First-principles data

Crystal	Space group	Theory	F$_{vib}$(50 K) [meV per atom]	F$_{vib}$(100 K) [meV per atom]	F$_{vib}$(200 K) [meV per atom]	F$_{vib}$(298 K) [meV per atom]	F$_{vib}$(600 K) [meV per atom]	F$_{vib}$(1000 K) [meV per atom]
Cu$_{3}$Nb$_{2}$O$_{8}$	P$\bar{1}$, triclinic	r²SCAN	66	64	55	38	-49	-220